Computed values

| compound | space group | case | method | remark | result |
|---|---|---|---|---|---|
| Hg2TeSe | P-4m2, no. 115 | - | GGA-PBE | - | mean atomic volume 33.8 Å^3/atom |
| AlGa2In2Sb5 | R3m, no. 160 | (11-20) surface, film thickness 4.5 Å | GGA-PBE | - | γ_surf 0.32 J m-2 |
| ReSb4 | P-1, no. 2 | (0 1 0) surface, film thickness 12.9 Å | GGA-PBEsol | - | mean nearest-neighbor separation 2.623 Å; separation of the film's two opposite outermost atomic planes 10.96 Å; minimum atomic pair distance r_min 2.541 Å |
| Al2Hg3CdPd2 | Pm, no. 6 | - | GGA-PBEsol | - | average bond length from Cd to its 10 closest atoms 3.011 Å; average bond length from Hg to its 10 closest atoms 2.963 Å |
| Al4Se3S | Cm, no. 8 | neutral S_{i}, 32-atom cell, chemical potentials of the pure elements | LAK | doubtful: it includes the strain energy of another functional's geometry | defect formation energy -0.85 eV |
| MoW3O12 | P4, no. 75 | Nb_{W} (site 2 of 3), 1/6 substitution | PET-OMAD-S (machine-learned potential) | - | substitution energy -0.13 eV |
| PbSe (lead monoselenide) | - | (001) surface slab, about 9 Å thick, with germanium in place of the outermost lead | HSE06@PBE | - | electron affinity χ 4.42 eV |
| β-tin elemental silicon | - | (0 0 1) surface, film thickness 7.9 Å | DFT-LDA | - | mean nearest-neighbor separation 2.424 Å; separation of the film's two opposite outermost atomic planes 6.738 Å; minimum atomic pair distance r_min 2.407 Å |
| NiCo2VSi2 | Pmn21, no. 31 | - | rVV10 | doubtful: it includes the strain energy of another functional's geometry | ΔE_f -0.40 eV/atom |
| Nb2SrBa3O9 | P-3m1, no. 164 | K_{Ba} (12-fold site), 1/6 substitution | GGA-PBEsol | doubtful: the moment doesn't fit the electron count, so bands are partly filled on this k-mesh | net magnetic moment of the simulation cell (spin only) 0.680 Bohr magnetons; maximum spin magnetic moment on a single atom 0.107 Bohr magnetons |
| SnTaSe4 | P2/m, no. 10 | - | SevenNet-0 (machine-learned potential) | doubtful: it includes the strain energy of another functional's geometry | ΔE_f -0.58 eV/atom |
| TiSSe | R3m, no. 160 | - | DFT-LDA | doubtful | density of states within about 0.2 eV of the Fermi energy 0.390 states/eV per atom |